Simulation summary

Formula & Symmetry & Functional & Remark & Result \\
\hline
MoW$_{2}$Te$_{2}$S$_{4}$ & P3m1, #156 & r2SCAN+rVV10 & has imaginary modes; may be too low, without LO-TO splitting & highest lattice vibrational frequency 423 1/cm \\
Mg2CrN3 & Cmc21 & r²SCAN & - & phonon free energy at 50 K 79 meV/atom; phonon free energy at 100 K 78 meV/atom; phonon free energy at 200 K 72 meV/atom; phonon free energy at 298 K 60 meV/atom; phonon free energy at 600 K -11 meV/atom; phonon free energy at 1000 K -159 meV/atom \\